DFT results

A surface Zr atom (bonded to 6 O, and to O of the adsorbate; 1.7 Å below the adsorbate-free surface's top heavy atom) beside intact adsorbed MeOH on hydroxyl-covered monoclinic ZrO2(-111) with a bridging OH density of 4.5 × 10¹⁴ cm⁻² (adsorbed at an areal density of 0.75/nm²) was studied in PBEsol ΔSCF on r2SCAN+rVV10 geometries (remark: its lab check passed, but had no case like this; its calibration, in a metal, may not carry over; a bond of the surface opens; less sure for a transition metal in a compound), where its Zr 3d5/2 BE (vs. E_vac of the adsorbate-free surface, one-point calibration to experiment) equals 185.83 eV.